Computed values

Within PET-MAD-S 1.6 (machine-learned potential), a neutral missing Nb atom in monoclinic Hf3Nb2C5 [No. 12] (30-atom cell, chemical potentials of the pure elements) is found to have an E_f of 7.19 eV.
Within DFT-r2SCAN, a neutral missing N atom (next to 3 Ga and 3 Sc) in rhombohedral YSc2Ga2N5 [No. 166] (30-atom cell, chemical potentials of the pure elements) is found to have an E_f of 3.14 eV.
Within RPBE, a neutral Ge vacancy (site 4 of 6) in Sn5SiGe6 [P3m1] (36-atom cell, from the pure elements) (remark: doubtful: it includes the strain energy of another functional's geometry) is found to have an E_f of 0.16 eV.
Neutral antisite Al on the P sublattice (next to 4 Al and 2 Ga) in tetragonal ordered Al0.5Ga0.5P [No. 123] (32-atom cell, chemical potentials of the pure elements) was studied in PET-OMAD-S (machine-learned potential), where its E_f equals 1.47 eV.
Within MACE-MPA-0 (machine-learned potential), a neutral missing O atom in hexagonal La2O2S [No. 164] (30-atom cell, chemical potentials of the pure elements) is found to have an E_f of 6.26 eV.
Within MACE-MPA-0 (machine-learned potential), neutral antisite Ti on the Zr sublattice in orthorhombic ZrTiGe2O8 [No. 71] (48-atom cell, chemical potentials of the pure elements) is found to have an E_f of 0.54 eV.
A neutral missing Ni atom (site 2 of 2) in orthorhombic CoNi3Si8 [No. 47] (24-atom cell, chemical potentials of the pure elements) was studied in DFT-PBE (remark: doubtful: it includes the strain energy of another functional's geometry), where its E_f equals 2.09 eV.
Within MACE-MPA-0 (machine-learned potential), a neutral missing Al atom in tetragonal La2Co2AlAs [No. 99] (24-atom cell, chemical potentials of the pure elements) is found to have an E_f of 1.95 eV.
A neutral missing Al atom in tetragonal RuCuAl4 [No. 123] (24-atom cell, chemical potentials of the pure elements) was studied in DFT-PBEsol, where its E_f equals 1.62 eV.
A neutral missing P atom (next to 1 Mo, 4 Ta and 1 W) in orthorhombic Ta2WMoP4 [No. 38] (24-atom cell, chemical potentials of the pure elements) was studied in PET-MAD-S 1.6 (machine-learned potential), where its E_f equals 3.25 eV.
A neutral Sb interstitial in half-Heusler MnPtSb (24-atom cell, chemical potentials of the pure elements) was studied in DFT-r2SCAN (remark: doubtful: it includes the strain energy of another functional's geometry), where its E_f equals 2.39 eV.
Within PW91, a neutral Te vacancy (next to 3 Cd and 1 Mg) in MgCdTe2 [R3m] (28-atom cell, from the pure elements) (remark: doubtful: it includes the strain energy of another functional's geometry) is found to have an E_f of 2.22 eV.
Within PET-MAD-S 1.6+D3(BJ) (machine-learned potential), a neutral missing Ga atom in rhombohedral GaS [No. 166] (biaxially strained by +2.4% in the (0001) plane, supercell of 64 atoms, sulfur-rich) is found to have an E_f of 0.66 eV.
In experiments on Au (fcc, Fm-3m), the vacancy formation energy is 0.93 eV. Within DFT-PBE, a neutral lattice vacancy in hcp Au [No. 194] (36-atom cell, chemical potentials of the pure elements) is found to have an E_f of 0.44 eV.
Within PBE+D3(BJ), a neutral S-on-Se antisite in Cd4S3Se [P-43m] (32-atom cell, from the pure elements) (remark: doubtful: it includes the strain energy of another functional's geometry) is found to have an E_f of -0.22 eV.
Within DFT-PBEsol, a neutral O vacancy in ThOS [P4/nmm] (24-atom cell, from the pure elements) is found to have an E_f of 5.90 eV.
Within DFT-PBEsol, a neutral missing O atom in rutile-type RuO2 (24-atom host supercell, Ru-rich regime) is found to have an E_f of 2.22 eV.
Within DFT-PBE, neutral antisite W on the Te sublattice (next to 3 W) in hexagonal ordered Mo0.5W0.5Te2 [No. 187] (24-atom cell, chemical potentials of the pure elements) (remark: doubtful: it includes the strain energy of another functional's geometry) is found to have an E_f of 4.39 eV.
In the lab, Te (P3121) shows a vacancy formation energy of 0.8 eV (single crystal, approximate, from quenched-in acceptor concentration attributed to vacancies, quenching). A neutral lattice vacancy in trigonal Te [No. 152] (27-atom cell, chemical potentials of the pure elements) was studied in LAK (remark: doubtful: it includes the strain energy of another functional's geometry), where its E_f equals 0.09 eV.
A neutral missing Ag atom (next to 8 Ag and 4 Sn) in tetragonal Ag6InSn [No. 123] (32-atom cell, chemical potentials of the pure elements) was studied in PET-MAD-S 1.6 (machine-learned potential), where its E_f equals 0.42 eV.
A neutral missing Si atom (site 4 of 4) in triclinic Si8CGe7 [No. 1] (32-atom cell, chemical potentials of the pure elements) was studied in DFT-r2SCAN, where its E_f equals 2.64 eV.
A neutral Fe vacancy in RuFeS4 [P2/m] (under +1.5% of biaxial strain in the (010) plane (on the ordered crystal's own axes), 24-atom cell, from the pure elements) was studied in DFT-PBE (remark: doubtful: it includes the strain energy of another functional's geometry), where its E_f equals 2.75 eV.
A neutral B interstitial in Ti2HfCN2 [P3m1] (24-atom cell, from the pure elements) was studied in vdW-DF2 (remark: doubtful: it includes the strain energy of another functional's geometry), where its E_f equals 4.34 eV.
Within DFT-PBE, a neutral O interstitial in Hf2Se3Te [P21/m] (24-atom cell, from the pure elements) (remark: doubtful: it includes the strain energy of another functional's geometry) is found to have an E_f of -1.93 eV.
A neutral C-on-Si antisite (next to 4 Si) in Si7C [P-43m] (32-atom cell, Si-rich) was studied in PET-OMat-S (machine-learned potential), where its E_f equals -0.60 eV.
A neutral missing O atom (next to 1 Nb and 1 Ta) in tetragonal K2TaNbO6 [No. 123] (30-atom cell, chemical potentials of the pure elements) was studied in DFT-r2SCAN, where its E_f equals 6.20 eV.
Within DFT-PBEsol, neutral antisite P on the Al sublattice (site 3 of 4) in triclinic In2Al4NP5 [No. 1] (24-atom cell, chemical potentials of the pure elements) is found to have an E_f of 2.20 eV.
Within r²SCAN+D3(BJ), a neutral missing Se atom (next to 1 Se and 1 Te) in monoclinic TeSe [No. 3] (24-atom host supercell, Se-rich regime) (remark: doubtful) is found to have an E_f of 1.13 eV.
Within DFT-PBE, a neutral Sb-on-In antisite (site 4 of 4) in In6SbAs4P [Cm] (36-atom cell, from the pure elements) (remark: doubtful: it includes the strain energy of another functional's geometry) is found to have an E_f of 1.70 eV.
A neutral Ge-on-Si antisite (next to 3 Ge, 2 Si and 5 W) in WGeSi [Fmm2] (27-atom cell, from the pure elements) was studied in PET-OMat-S (machine-learned potential), where its E_f equals 0.58 eV.
Within DFT (LDA), a neutral missing Ge atom (site 4 of 4) in monoclinic ordered GeS0.25Se0.75 [No. 6] (32-atom cell, chemical potentials of the pure elements) (remark: doubtful: it includes the strain energy of another functional's geometry) is found to have an E_f of 1.79 eV.
Neutral antisite Pd on the Pb sublattice (6-fold site) in shandite-type Pd3Pb2S2 (28-atom cell, chemical potentials of the pure elements) was studied in DFT-PBE (remark: doubtful: it includes the strain energy of another functional's geometry), where its E_f equals 1.22 eV.